a-InGaZnO4 (cooling rate 270 K/ps), O atom (bonded to 1 In, 1 Ga and 1 Zn; 3.47 Å from the defect) at interstitial H (charge +1; as a hydroxyl; nearest metals Ga at 2.3 Å, Zn at 2.5 Å, Zn at 2.6 Å, Ga at 2.6 Å and Zn at 2.8 Å) / r²SCAN (remark: not checked against measurements; a learned potential made the glass; includes a lasting rearrangement of the glass; without the cell's charged background, about 0.2 eV higher per unit of positive charge; with the core hole its sign may differ) / initial-state O 1s binding-energy shift (relative to its element's mean in the defect-free film) -0.78 eV / initial-state O 1s binding-energy shift (relative to the same atom without the defect) -0.04 eV